Relaxed structures from a DFT study of a Si vacancy near the interface of Si3N4 on Si(111)

They can include metastable forms and reference structures, such as a clean host or a free molecule. Learned potentials proposed many of the starting structures, and made any amorphous part.

A periodic cell (H50N166Si343, charge -2), relaxed in HSE06:
559
Lattice="11.5491 13.3358 0 -11.5491 13.3358 0 -0.9832 0.6514 26.3475" pbc="T T T"
Si 1.607 3.384 0.496
Si -4.12 6.499 0.458
Si -0.409 6.681 0.468
Si 1.602 16.718 0.506
Si -4.125 19.832 0.461
Si -0.42 20.013 0.486
Si 3.606 6.916 0.571
Si 3.6 20.252 0.574
Si -5.869 10.197 0.713
Si 1.775 10.177 0.66
Si 5.684 10.197 0.716
Si -0.33 13.646 0.735
Si 11.222 13.646 0.729
Si -6.274 16.931 0.708
Si 5.278 16.93 0.71
Si 1.771 23.512 0.661
Si -8.063 13.519 0.771
Si 3.488 13.519 0.776
Si -2.235 10.229 0.934
Si -2.236 23.561 0.936
Si -2.205 3.382 0.998
Si -2.212 16.716 1.003
Si 7.485 13.515 1.147
Si 1.635 5.683 1.188
Si -4.069 13.518 1.152
Si 1.63 19.015 1.202
Si -0.238 8.993 1.274
Si -0.242 22.325 1.282
Si -4.081 8.845 1.397
Si 7.469 8.841 1.404
Si -7.874 9.094 1.46
Si 3.679 9.094 1.459
Si -9.978 12.392 1.499
Si -6.089 12.394 1.548
Si 1.571 12.393 1.498
Si -6.109 19.091 1.537
Si 5.438 19.093 1.532
Si -2.225 5.66 1.595
Si 5.464 12.397 1.551
Si -8.068 15.715 1.572
Si 3.483 15.717 1.576
Si -4.292 15.811 1.619
Si 7.262 15.808 1.611
Si -2.241 18.989 1.619
Si -0.226 2.407 1.722
Si -0.233 15.742 1.729
Si -2.124 12.418 1.805
Si 9.43 12.417 1.801
Si 1.656 5.686 3.667
Si -0.234 9.009 3.727
Si 1.639 19.016 3.689
Si -0.249 22.334 3.737
Si -4.114 8.976 3.8
Si 3.627 9.046 3.822
Si 7.432 8.968 3.808
Si 3.619 22.385 3.823
Si -2.205 5.706 3.936
Si -9.929 12.391 3.873
Si -6.079 12.402 3.887
Si 1.62 12.391 3.871
Si 5.477 12.403 3.894
Si -8.003 15.72 3.916
Si 3.544 15.719 3.923
Si 7.381 15.751 3.949
Si -6.055 19.071 3.902
Si 5.494 19.078 3.896
Si -0.245 2.377 4.033
Si -0.264 15.711 4.04
Si -4.183 15.752 3.958
Si -2.253 19.02 3.975
Si -2.138 12.389 4.088
Si 9.417 12.385 4.083
Si 1.683 7.898 4.545
Si 1.676 21.233 4.549
Si 3.546 4.617 4.634
Si -2.162 7.944 4.625
Si -4.141 11.243 4.608
Si 7.415 11.24 4.607
Si -7.988 11.267 4.624
Si 3.563 11.266 4.619
Si 3.546 17.949 4.645
Si -2.176 21.263 4.647
Si -0.238 4.625 4.665
Si -6.04 7.95 4.683
Si 5.509 7.942 4.696
Si -0.229 11.207 4.692
Si -6.077 14.612 4.712
Si 5.478 14.619 4.715
Si -0.269 17.956 4.681
Si 7.406 17.958 4.718
Si -0.228 24.535 4.694
Si -9.881 14.587 4.763
Si -2.238 14.636 4.767
Si 1.657 14.589 4.754
Si 9.328 14.636 4.754
Si -4.193 17.93 4.808
Si 1.686 7.896 6.943
Si 1.662 21.232 6.944
Si -0.26 4.597 7.034
Si -6.053 7.95 7.036
Si -2.184 7.937 6.989
Si -7.978 11.274 6.97
Si -4.157 11.281 6.985
Si -0.25 11.265 7.032
Si 3.578 11.268 6.964
Si 7.399 11.266 6.983
Si -7.987 17.909 7.011
Si 3.552 17.927 7.034
Si -2.223 21.239 7.016
Si -0.252 24.593 7.035
Si 5.488 7.932 7.051
Si -9.859 14.609 7.11
Si -6.079 14.623 7.053
Si -2.25 14.611 7.118
Si 1.655 14.601 7.1
Si 5.502 14.617 7.065
Si 9.338 14.613 7.102
Si -0.327 17.925 7.051
Si 7.425 17.946 7.063
Si -4.273 17.865 7.186
Si 1.676 10.136 7.722
Si -2.216 10.172 7.715
Si -2.215 23.486 7.723
Si 1.679 23.468 7.721
Si -4.128 6.837 7.793
Si -0.249 6.82 7.761
Si 3.584 6.779 7.825
Si -6.069 10.179 7.804
Si 5.486 10.172 7.806
Si -11.803 13.509 7.841
Si -7.936 13.456 7.844
Si -0.288 13.509 7.849
Si 3.596 13.467 7.803
Si -4.167 20.12 7.839
Si -0.267 20.148 7.773
Si 3.581 20.138 7.806
Si -2.197 3.498 7.864
Si 1.652 3.515 7.885
Si -4.184 13.49 7.889
Si 7.405 13.483 7.866
Si -2.278 16.82 7.909
Si 1.609 16.841 7.861
Si 5.51 16.844 7.864
Si -6.223 16.74 8.082
Si -2.206 10.174 10.039
Si 1.681 10.184 10.046
Si -2.225 23.487 10.046
Si 1.714 23.591 10.039
Si -4.144 6.823 10.143
Si -0.241 6.817 10.108
Si 3.631 13.464 10.137
Si -0.278 20.16 10.12
Si -2.125 3.477 10.237
Si 1.969 3.513 10.245
Si 3.623 6.78 10.203
Si -6.068 10.185 10.168
Si 5.493 10.184 10.17
Si -11.751 13.568 10.21
Si -0.271 13.552 10.221
Si -7.758 13.766 10.163
Si 1.581 16.844 10.239
Si -4.275 20.044 10.187
Si 3.592 20.116 10.174
Si -4.156 13.477 10.292
Si 7.424 13.485 10.261
Si -2.393 16.777 10.284
Si 5.567 16.843 10.25
Si -6.949 16.238 10.634
Si -0.259 9.075 10.709
Si -0.236 22.445 10.703
Si 3.554 9.026 10.831
Si -4.114 9.061 10.834
Si -9.713 12.528 10.821
Si 3.588 15.699 10.832
Si -4.14 22.326 10.83
Si 3.543 22.362 10.828
Si -2.196 5.737 10.862
Si -2.182 12.36 10.882
Si 1.687 12.402 10.875
Si 9.407 12.364 10.868
Si -2.259 19.056 10.869
Si 1.671 5.746 10.983
Si 1.645 19.085 11.008
Si -0.115 2.488 11.059
Si -6.093 12.363 11.089
Si 5.489 12.366 11.106
Si -0.384 15.779 11.119
Si -6.155 18.8 11.126
Si 5.531 19.061 11.101
Si -4.408 15.664 11.192
Si 7.491 15.691 11.151
Si -7.745 15.792 12.926
Si -0.28 9.083 12.998
Si -0.282 22.433 12.991
Si 3.478 9.047 13.146
Si 3.611 15.695 13.129
Si -4.159 22.419 13.145
Si 3.471 22.395 13.143
Si -2.183 5.803 13.184
Si -4.153 9.088 13.153
Si -2.171 12.348 13.205
Si 9.393 12.354 13.189
Si -9.844 12.478 13.152
Si 1.669 12.455 13.212
Si -2.214 19.137 13.189
Si 1.793 5.806 13.374
Si 1.762 19.144 13.397
Si -0.229 2.579 13.492
Si -6.145 12.348 13.53
Si 5.406 12.324 13.543
Si -5.96 19.091 13.547
Si 5.593 19.078 13.546
Si -4.08 15.623 13.634
Si 7.501 15.647 13.628
Si -0.307 15.901 13.554
Si -9.749 14.764 13.847
Si -2.185 8.046 13.869
Si -0.204 11.256 13.885
Si -2.188 21.385 13.863
Si -0.172 24.617 13.857
Si -6.118 8.102 13.991
Si 5.439 8.095 14.001
Si -4.108 11.259 14.008
Si 7.462 11.254 13.995
Si 1.671 14.709 14.022
Si 1.53 8.059 14.062
Si -7.872 17.825 14.085
Si 3.643 17.826 14.083
Si 1.524 21.41 14.061
Si -0.23 5.036 14.183
Si -8.146 11.143 14.157
Si 3.391 11.123 14.165
Si -0.267 18.372 14.196
Si -3.908 4.659 14.324
Si -2.022 14.402 14.302
Si 9.585 14.411 14.27
Si -6.208 14.587 14.331
Si 5.339 14.558 14.328
Si -3.933 17.983 14.336
H -3.922 11.053 15.479
H 7.644 11.062 15.467
N -1.874 8.217 15.591
N -6.169 8.708 15.616
N 5.399 8.743 15.613
N 0.147 11.222 15.626
N -9.505 14.804 15.581
N -1.875 21.565 15.585
N 0.16 24.573 15.6
N 1.968 14.792 15.731
N -8.01 17.232 15.69
N 3.542 17.222 15.689
N -0.541 5.874 15.806
N 1.036 8.434 15.79
N -8.545 10.466 15.805
N 3.002 10.464 15.814
N 9.864 13.595 15.847
H -4.403 15.456 15.81
H 7.12 15.48 15.794
N -0.555 19.214 15.813
N 1.032 21.777 15.785
N -1.698 13.58 15.864
H -2.167 22.467 15.945
N -3.457 4.808 16.024
H -2.173 9.116 15.955
N -3.46 18.133 16.036
H -9.861 14.023 16.127
N -6.741 14.58 16.073
N 4.797 14.579 16.061
H -5.406 8.378 16.2
H 6.178 8.44 16.19
Si -0.422 7.615 16.299
Si 1.329 10.107 16.313
Si -8.173 15.591 16.272
Si 3.356 15.583 16.3
Si -0.428 20.958 16.296
Si 1.33 23.455 16.3
H 1.541 14.127 16.376
H -0.307 3.179 16.636
Si -1.831 5.017 16.62
Si -7.247 9.585 16.62
Si 4.307 9.588 16.622
Si -1.84 18.35 16.635
Si -0.565 25.746 16.642
Si -0.583 12.395 16.66
H -0.294 16.527 16.665
N -1.271 3.4 16.85
N -4.352 15.565 16.822
N 7.174 15.585 16.805
N -1.261 16.739 16.87
Si -2.778 13.37 17.203
Si 8.782 13.37 17.187
N -4.496 13.011 17.282
N 7.057 13.018 17.271
Si -4.431 17.261 17.264
Si 7.115 17.279 17.254
Si -7.516 17.72 17.278
Si 4.037 17.729 17.278
Si -5.589 14.491 17.375
Si 5.957 14.494 17.369
H 3.245 7.637 17.503
H -3.366 7.9 17.534
N -5.911 17.908 17.532
N 5.641 17.945 17.511
H 3.232 20.977 17.507
H -3.363 21.239 17.533
H -8.016 12.427 17.585
H 3.52 12.421 17.58
H 2.015 5.448 17.663
N -6.321 10.57 17.683
N 5.227 10.578 17.685
N -1.874 11.913 17.674
N -10.856 13.054 17.687
N 0.655 13.051 17.729
H 2.009 18.773 17.668
N -1.859 25.255 17.659
N 3.674 8.513 17.787
N 3.666 21.851 17.789
N -8.298 16.194 17.874
N 3.271 16.209 17.886
N 2.95 5.523 18.042
N -0.703 8.161 18.04
N 0.999 10.4 18.02
Si -4.928 11.507 18.042
Si 6.622 11.513 18.039
N 2.946 18.862 18.041
N -0.704 21.501 18.036
N 0.99 23.749 18.007
N -1.981 5.822 18.14
H -11.094 13.957 18.082
H 0.31 13.88 18.205
N -1.984 19.16 18.152
Si -1.9 2.723 18.278
Si -1.896 16.054 18.293
Si -2.271 7.448 18.382
N -2.148 14.377 18.444
N 9.392 14.385 18.428
Si -2.27 20.787 18.384
N -3.692 10.363 18.534
N 7.861 10.37 18.528
N -8.317 12.154 18.514
N 3.225 12.156 18.513
N -3.369 3.621 18.638
N -3.361 16.952 18.65
Si -9.985 11.941 18.695
Si 1.558 11.932 18.706
H -1.474 5.389 18.901
H -1.489 18.724 18.919
Si 0.092 9.341 19.034
N -6.409 14.769 19.017
N 5.141 14.771 19.014
Si 0.093 22.683 19.026
Si -2.3 11.218 19.142
Si -2.293 24.561 19.129
H 0.145 3.536 19.151
Si -7.087 11.153 19.18
Si 4.46 11.158 19.179
H 0.148 16.863 19.171
Si -7.109 8.384 19.296
Si 4.443 8.385 19.297
N -0.595 2.906 19.427
N -5.417 8.114 19.375
Si -7.781 15.888 19.435
Si 3.773 15.894 19.448
N -0.59 16.23 19.444
N -5.414 21.454 19.375
N -5.654 12.062 19.491
N 5.895 12.068 19.486
H -4.211 14.421 19.545
H 7.336 14.422 19.542
Si 3.088 5.576 19.747
Si -4.198 9.252 19.676
Si 3.084 18.914 19.749
Si -4.195 22.594 19.672
Si -2.853 14.006 19.946
Si 8.697 14.01 19.934
H -9.916 15.106 19.923
H 1.643 15.093 19.924
N -3.07 7.779 19.988
N -1.199 10.156 20.007
N -3.067 21.122 19.988
N -1.197 23.497 20.001
N 3.711 7.13 20.147
N 3.707 20.466 20.146
Si -3.753 4.178 20.172
Si -5.961 13.584 20.168
Si 5.589 13.586 20.167
Si -3.751 17.514 20.179
N -4.935 5.415 20.296
N -7.42 9.812 20.266
N 4.13 9.815 20.265
N -2.951 12.33 20.318
N 8.602 12.334 20.308
N -7.479 17.495 20.269
N 4.072 17.499 20.273
N -4.932 18.753 20.299
N 1.188 22.339 20.343
N 1.186 9 20.353
N -10.038 11.966 20.434
N 1.511 11.964 20.442
N 1.535 6.107 20.541
Si -4.712 7.015 20.472
N -9.102 15.317 20.492
N 2.451 15.321 20.497
N 1.532 19.442 20.544
Si -4.709 20.354 20.472
Si 2.207 7.689 20.83
H -2.462 7.884 20.805
Si 2.204 21.027 20.829
H -2.461 21.226 20.806
N -2.263 4.526 20.937
N -2.26 17.859 20.945
Si -1.172 3.163 20.998
Si -1.173 16.493 21.012
N 9.178 15.156 21.15
N -4.342 9.932 21.214
N 7.208 9.937 21.209
N -2.373 15.152 21.162
N -4.77 16.575 21.234
N 6.779 16.574 21.229
Si -6.037 17.749 21.221
Si 5.514 17.749 21.224
N -7.173 12.961 21.264
N 4.377 12.961 21.262
Si 1.363 10.485 21.37
Si 1.363 23.824 21.362
Si -8.778 12.514 21.608
Si 2.772 12.512 21.613
N -4.972 13.99 21.567
N 6.578 13.99 21.564
Si -3.808 11.546 21.708
Si 7.745 11.551 21.702
N 0.331 3.916 21.787
Si -1.334 10.1 21.783
N 0.335 17.251 21.797
Si -1.332 23.436 21.778
Si 0.667 5.575 21.906
Si 0.666 18.91 21.912
Si -7.783 9.649 22.029
Si 3.769 9.649 22.029
Si -3.934 15.297 21.974
Si 7.619 15.297 21.968
N -5.012 7.353 22.145
N -5.009 20.692 22.145
Si -9.464 15.297 22.206
Si 2.083 15.3 22.21
N -8.807 10.938 22.327
N 2.744 10.937 22.333
N 2.725 8.264 22.378
N 2.72 21.601 22.378
Si -2.114 5.036 22.528
N -0.837 6.206 22.528
Si -4.945 8.976 22.541
N 0.15 10.435 22.519
Si -2.114 18.372 22.534
N -0.836 19.541 22.538
Si -4.942 22.316 22.538
N 0.152 23.769 22.514
N -2.428 11.164 22.598
Si -6.056 13.14 22.569
Si 5.495 13.141 22.567
N -2.425 24.503 22.591
N -1.936 8.697 22.756
N -9.115 13.678 22.764
N 2.434 13.679 22.766
N -1.935 22.034 22.756
N -6.353 18.321 22.87
N 5.197 18.319 22.872
N -5.018 11.888 22.999
N 6.535 11.892 22.998
H 2.604 5.486 23.113
N -6.47 9.55 23.058
N 5.083 9.554 23.057
H 2.606 18.825 23.115
N -10.938 15.259 23.188
N 0.611 15.26 23.196
N -3.485 5.51 23.325
N 1.685 5.887 23.286
N -8.209 16.029 23.252
N 3.34 16.03 23.254
N -3.485 18.847 23.33
N 1.687 19.223 23.29
N -1.596 3.612 23.405
Si -5.082 6.11 23.391
N -1.596 16.946 23.41
Si -5.083 19.448 23.39
Si 0.101 3.523 23.489
Si 0.101 16.86 23.498
Si -1.067 7.476 23.655
N -3.734 15.239 23.672
N 7.818 15.238 23.667
Si -1.07 20.813 23.664
Si 1.971 7.545 23.776
Si -2.645 9.92 23.785
Si 1.969 20.882 23.778
Si -2.643 23.261 23.782
N -6.581 13.907 24.012
N 4.969 13.908 24.009
Si -8.247 14.413 24.028
Si 3.303 14.414 24.029
Si -7.147 17.188 24.005
Si 4.404 17.187 24.007
N 0.423 8.208 24.134
N -4.263 9.534 24.073
Si -5.604 10.653 24.065
Si 5.949 10.657 24.064
N 0.422 21.545 24.137
N -4.26 22.874 24.071
Si 0.184 9.943 24.177
Si 0.185 23.281 24.175
Si -2.419 2.669 24.589
Si -5.188 14.862 24.564
Si 6.364 14.861 24.559
Si -2.422 16.005 24.595
N -1.384 10.158 24.906
Si -10.954 15.05 24.898
Si 0.594 15.049 24.905
N -5.944 16.318 24.879
N 5.61 16.318 24.879
N -1.383 23.498 24.904
Si -3.191 5.701 25.009
H 3.896 7.976 24.973
H -9.534 11.19 24.977
H 2.016 11.188 24.973
Si -3.195 19.037 25.014
H 3.892 21.309 24.979
N -1.867 6.874 25.133
N -1.87 20.21 25.145
N 0.633 3.489 25.161
N -4.813 6.448 25.154
N 2.958 7.648 25.175
H -6.599 12.246 25.221
H 4.956 12.248 25.225
N 0.633 16.825 25.171
H -5.265 16.99 25.23
H 6.291 16.99 25.225
N -4.815 19.786 25.156
N 2.953 20.983 25.178
N 1.122 10.826 25.273
H -1.424 11.076 25.328
H -8.17 18.902 25.323
H 3.374 18.895 25.326
N 1.121 24.162 25.273
H -1.422 24.415 25.33
N -1.192 1.471 25.35
N -6.487 11.244 25.377
N 5.069 11.246 25.38
N -9.385 14.326 25.38
N 2.167 14.328 25.385
N -1.193 14.807 25.357
N -7.666 18.027 25.393
N 3.884 18.024 25.396
N -3.006 4.034 25.597
H -3.88 13.328 25.616
H 7.671 13.323 25.61
N -3.006 17.371 25.602
H -3.407 11.262 25.842
H 8.141 11.255 25.844
N -4.478 14.102 25.869
N 7.072 14.097 25.864
